Calculated properties

[r²SCAN+rVV10, for the best-conducting or the mean polarisation] LiInI (space group P4/nmm): lowest plasmon energy ħω_p (highest-conductivity or averaged polarization) = 3.80 eV
[PBEsol, for the best-conducting or the mean polarisation] AuNa₄Pt (space group I422, tetragonal), wavelength: 633, thickness: 10: lowest plasmon energy ħω_p (highest-conductivity or averaged polarization) = 7.30 eV
[r²SCAN, for the best-conducting or the mean polarisation] HgIn₃Pd₄ (space group Im3̄m, cubic): lowest plasmon energy ħω_p (highest-conductivity or averaged polarization) = 11.16 eV
[r²SCAN, for the best-conducting or the mean polarisation] Li3MgPd2Ge2 (space group R-3m): lowest plasmon energy ħω_p (highest-conductivity or averaged polarization) = 2.54 eV
[r²SCAN, for the best-conducting or the mean polarisation] CaPd₂Sc (space group P4/mmm, tetragonal) (remark: above a zero of ε1 at 3.15 eV that is too damped to count): lowest plasmon energy ħω_p (highest-conductivity or averaged polarization) = 10.27 eV
[r²SCAN, for the best-conducting or the mean polarisation] Ni6SiTe2 (space group I4mm): lowest plasmon energy ħω_p (highest-conductivity or averaged polarization) = 19.17 eV
[r²SCAN+rVV10, for the best-conducting or the mean polarisation] Br₂CTi₂ (space group P3̄m1, trigonal): lowest plasmon energy ħω_p (highest-conductivity or averaged polarization) = 1.61 eV
[PBEsol, for the best-conducting or the mean polarisation] AgMoO₃ (space group Pm3̄m, cubic), wavelength: 633, thickness: 200: lowest plasmon energy ħω_p (highest-conductivity or averaged polarization) = 1.78 eV